Simulation summary

GGA-PBEsol gives (Zn, Mo) co-doped monoclinic ZrO2 (P21/c) with 3.12% Zn and 3.12% Mo on the cation sites (fully relaxed, single Zr30ZnMoO64 SQS) (remark: not checked against measurements) a short lattice constant of the pseudocubic cell of 5.118 Å, an intermediate axis length of the pseudocubic unit cell of 5.199 Å and a longest pseudocubic lattice constant of 5.288 Å.
transition-state theory on r2SCAN+rVV10 predicts that the reaction OctPO3H2 → C8H18O3P* + H* (by O-H scission; OctPO3H2 = octylphosphonic acid) on amorphous Al2O3 surface with an OH density of 7.2 nm⁻² (supercell area 2.22 nm², p_gas = 10 Pa) (remark: this method missed its lab check on sticking probabilities; includes a surface proton's move; one patch of a glass that a learned potential made; other bonds change too; the product can fall back, so it assumes a further step that takes 1 s; the slab has a lower form) has a log10 of the site-normalised net rate (s⁻¹) at 150 °C, parallel reactions not considered of -2.3, a log10 of the site-normalised net rate (s⁻¹) at 250 °C, parallel reactions not considered of -1.7, a log10 of the site-normalised net rate (s⁻¹) at 350 °C, parallel reactions not considered of -1.3 and a log10 of the site-normalised net rate (s⁻¹) at 450 °C, parallel reactions not considered of -1.0.
rev-vdW-DF2 gives SiHI3* ⟶ SiHI2* + I* at the Si-terminated (011) facet of RhSi (MnP structure type, lattice constants b < a < c) (remark: not checked against measurements) a surface reaction energy ΔE, each adsorbate in its own cell of -1.78 eV.
PBE0-D3(BJ) gives gaseous WOI4 a dipole moment of 0.82 D, an orbital energy of the HOMO of -7.07 eV, a calculated ΔE_HOMO-LUMO of 2.05 eV, a zero-point vibrational energy of 15.5 kJ/mol, a S°(298 K) of 455 J/(mol K) and a harmonic wavenumber of the most intense infrared absorption of 191 1/cm.
LAK with a full core hole on r2SCAN geometries gives an O atom (neighbours Zn at 1.97 Å (which has 4 O), Ga at 2.01 Å (6 O), In at 2.11 Å (5 O), In at 2.54 Å (5 O)) in InGaZnO4 (amorphous) (defect-free quenched configuration #5, spectral broadening 1 eV, measured ZnO peak used as the energy calibration standard) (remark: not checked against measurements; a learned potential made the glass) an O K-edge XANES peak height (absolute cross section, peak 1 of 5) of 0.80 Mb, a X-ray absorption cross-section σ at the 2nd of 5 O K-edge peaks of 0.98 Mb, a peak absorption cross section σ_peak at the oxygen K edge (3rd peak out of 5) of 0.71 Mb, a σ_peak (O K-edge, peak 4 of 5) of 0.41 Mb and a σ_peak (O K-edge, peak 5 of 5) of 0.33 Mb.
PBEsol on rescaled r2SCAN geometries predicts that a free-standing 0.82 nm diameter [110] nanowire of WSi2 (I4/mmm) (18 atoms per repeat, as W6Si12, 300 K, current along the wire) (remark: not checked against measurements; partly reconstructed from the ideal cut) has a ballistic Landauer conductance of 4.99 G₀, a ballistic conductance per unit cross-sectional area of 0.729 ×10¹⁵ S/m², a ratio of ballistic conductance per cross-sectional area to that of the bulk of 5.30 and a fraction of bulk conductivity at the same constant scattering time of 2.78.
LAK on r2SCAN geometries predicts that a Zn atom (bonded to 4 O at 1.92 to 2.03 Å) in amorphous multicomponent oxide with In, Ga and Zn cations in a mole ratio of 1:3:2 (quenched, defect-free, sample ID 2) (remark: such values missed their lab check; a learned potential made the glass) has a C_Q(⁶⁷Zn) of 24.8 MHz.
r2SCAN+rVV10//rev-vdW-DF2 predicts that HCOOH adsorbed on the Mo(110) surface precovered with 7.1 × 10^14 F atoms/cm² (supercell area of 1.12 nm²) (remark: the same calculation in rev-vdW-DF2 missed its lab check on clean surfaces; the layer rearranges into a higher form than its reference, and a lower one may exist) has a ΔE_ads (negative for stable adsorption) of -1.89 eV and a ΔE_ads relative to the clean surface (positive = weaker adsorption) of 0.05 eV.
r2SCAN+rVV10 gives a gallium substitutional on indium in ordered In0.75Al0.25As (P-43m) (chemically ordered alloy) a Bader charge of the Ga atom in charge state 0 of 0.78 e.
PBEsol on rescaled r2SCAN geometries predicts that a freestanding (110) thin film (t = 2.32 nm) of RuAl (Pm-3m) (at 300 K, for charge transport in the [1-10] direction in a slab of 11 atomic planes) (remark: not checked against measurements; functionals differ widely on its moments) has a ballistic-limit G/W of 27.9 G₀/nm, a ballistic conductance per unit cross-sectional area of 0.935 ×10¹⁵ S/m², a ratio of ballistic conductance per cross-sectional area to that of the bulk of 0.683 and a fraction of bulk conductivity at the same constant scattering time of 0.563.
RPBE ΔSCF on r2SCAN+rVV10 geometries predicts that a surface Ir atom (bonded to 9 Ir, and to F of the adsorbate; 1.2 Å below the adsorbate-free surface's top heavy atom) beside adsorbed atomic F on p(2×2)-O/Ir(111) (0.25 ML, fcc hollow) (at a coverage of 0.98/nm²) (remark: its lab check passed, but had no case like this) has an Ir 4f7/2 BE (vs. EF, one-point calibration to experiment) of 60.81 eV and an Ir 4f7/2 BE shift from the substrate signal of 0.01 eV.
r2SCAN+rVV10//rev-vdW-DF2 predicts that ZnF2* → ZnF* + F* on Ru(0001) (remark: this method puts whole depositions too far uphill) has a surface reaction energy ΔE, each adsorbate in its own cell of 0.11 eV.
r2SCAN-D4//ωB97X-D3(BJ) predicts that gas-phase negative ion formation via e⁻ + GeOF2 → GeOF + F⁻ (remark: not checked against measurements) has an Eth (thermochemical, 0 K) of 1.14 eV.
r2SCAN with semicore states gives an In atom (bonded to 6 O at 2.06 to 2.36 Å) in a-In-Zn-O (cation ratio In:Zn = 5:1) (quenched, defect-free, sample ID 1) (remark: such values missed their lab check, which had only other elements; a learned potential made the glass) a quadrupole coupling constant C_Q of ¹¹⁵In of -259 MHz.
scalar-relativistic PBE0 gives a pair of neutral Cu and Rb atoms in vacuum (CM-frame energies, classical scattering off the repulsive wall of the lowest electronic state found) (remark: not checked against measurements) a momentum-transport cross section for collisions at 100 eV of 3.82 Å², a momentum-transport cross section for collisions at 300 eV of 2.39 Å², a momentum-transport cross section for collisions at 1000 eV of 1.36 Å² and a momentum-transport cross section for collisions at 3000 eV of 0.705 Å².
r2SCAN+rVV10 predicts that the reaction Mo(CO)6 → Mo(CO)5* + CO at a full inhibitor layer of bis(dimethylamino)dimethylsilane (bound by SiMe2(NMe2)2 + H* → SiC4H12N* + C2H7N; 2.1 per nm²) on amorphous SiO2 surface with an OH density of 4.1 nm⁻² (surface cell area 1.45 nm²) (remark: not checked against measurements; one patch of a glass that a learned potential made; the slab has a lower form) has an ETS relative to the separated reactants of 0.97 eV, a reaction barrier from the adsorbed state of 1.52 eV, a transition-state destabilization by the inhibitor (positive if raised), inhibited minus uninhibited surface at their respective best sites of 0.60 eV, an energy of the adsorbed products relative to the separated reactants of 0.75 eV and a ΔE_rxn (separated reactants → separated products) of 0.92 eV.
ωB97M-V//ωB97X-D3(BJ) gives gaseous ZrCpCl (name: chloro(cyclopentadienyl)zirconium) (remark: not checked against measurements; a ground state's spin is unsure) an adiabatic electron affinity (EA_a) of 0.68 eV and a negative-ion vertical detachment energy of 0.71 eV.
r²SCAN predicts that interstitial fluorine in CoAl (Pm-3m) (lowest-energy site, F coordinated by 2 Al and 2 Co) (remark: run without spin, though r2SCAN would give the crystal moments) has a lowest of the three local vibrational mode energies of F (host atoms fixed) of 36 meV, a second-lowest of the three local vibrational mode energies of F (host atoms fixed) of 42 meV and a vibrational quantum hν of F in a rigid host (stiffest of three modes) of 73 meV.
a collision-limit estimate on r2SCAN-D4//PBE0-D3(BJ) with Lindemann falloff predicts that the gas-phase reaction Al(CH3)ClF → AlClF + CH3 (remark: not checked against measurements) has an upper-limit log10 k (k in s⁻¹) at 300 °C with 100 Pa of N2 as bath gas of -12.5.
LAK on r2SCAN geometries predicts that a Zn atom (bonded to 4 O at 1.94 to 2.06 Å) in amorphous multicomponent oxide with In, Ga and Zn cations in a mole ratio of 4:2:3 (quenched, defect-free, sample ID 3) (remark: such values missed their lab check; a learned potential made the glass) has a C_Q(⁶⁷Zn) of 28.3 MHz.
ωB97M-V/SMD//B3LYP-D4 predicts that the aqueous cleavage of the Si-O bond of Si(OH)-O at a corner of the prism Si6O9, on the edge between its two triangles, whose other corners bear H (a cluster model of SiO2) by water (helped by H3PO4) (3 extra explicit H2O, [etchant] = 1 M, associative pathway) (remark: this method missed its lab check) has a ΔE_elec of the reactant complex vs. separated reactants of -45.8 kJ/mol, a TS1 electronic energy relative to the free reactants (Si-O bond forms) of -15.1 kJ/mol, an electronic energy of adduct IM1 with respect to the separated reactants of -25.1 kJ/mol, an electronic energy of TS2 (2 H transfers) relative to the separated reactants of 10.7 kJ/mol, a ΔE_elec of INT2 (adduct) vs. separated reactants of 7.6 kJ/mol and an electronic energy of the third transition state relative to the separated reactants (Si-O breaks and 3 H transfers) of 41.0 kJ/mol.
transition-state theory with Eckart tunneling on r2SCAN-D4//ωB97X-D3(BJ) gives the gas-phase abstraction Pt(CH3)2(cod) + CH3 → Pt(cyclo[CH2CH2CHCHCH2CHCHCH])(CH3)2 + CH4 (cod: 1,5-cyclooctadiene) (remark: not checked against measurements) a log10(k∞/cm³ molecule⁻¹ s⁻¹) at 100 °C of -14.7, a log10(k∞/cm³ molecule⁻¹ s⁻¹) at 200 °C of -14.4, a log10(k∞/cm³ molecule⁻¹ s⁻¹) at 300 °C of -14.2 and a log10(k∞/cm³ molecule⁻¹ s⁻¹) at 400 °C of -13.9.
PBEsol on HSE06 geometries gives interstitial H in h-BN (P63/mmc) (at the measured lattice, charge 0, spin 1/2, about C3v symmetry, nucleus: B with 3 N at 1.44 to 1.45 Å, 2.43 Å from the atom with the most spin, mean of 3 alike) (remark: this charge is never the stable one) an isotropic hyperfine parameter a for ¹¹B of -0.94 MHz, an A_dip(¹¹B) (A∥ = A_iso + 2A_dip) of 1.09 MHz, a nuclear quadrupole coupling constant of ¹¹B of 3.45 MHz and a spin density integrated over the atom's Voronoi cell of 0.005 electrons.
r2SCAN+rVV10//rev-vdW-DF2 gives the reaction of adsorbed RhCl(PF3)2 with adsorbed AlH3 to form adsorbed Rh(PF3)2 and AlH3Cl on Rh(111) (remark: this method puts whole depositions too far uphill; the slab's lower magnetic state isn't used) a surface reaction energy ΔE, each adsorbate in its own cell of -0.61 eV.